DFT results

Mg4SnSiO8 (space group F-43m, No. 216), P_O defect (next to 1 Si), P doping level: 6.25%
functional: PBE
net μ_spin per cell: 1 μB
largest on-site spin moment: 0.344 μB

GaP (space group R-3m), neutral P vacancy, under +0.75% of biaxial strain in the (0001) plane, 28-atom cell
functional: optB88-vdW
calculated widest band gap in the vicinity of the Fermi level: 0.560 eV
calculated occupied-unoccupied gap: 0.000 eV
lab value: undoped GaP (zincblende, F-43m): band gap 2.27 eV (300 K, indirect)

TiMoTe4 (space group P-6m2), under +1.5% of biaxial strain in the (0001) plane
functional: LDA
density of states N(E) averaged over approximately E_F ± 0.4 eV: 0.382 states/eV per atom

Cu (space group Fm-3m), (001) surface, 21.7 Å film
functional: PBE
density of states N(E) averaged over approximately E_F ± 0.2 eV: 0.303 states/eV per atom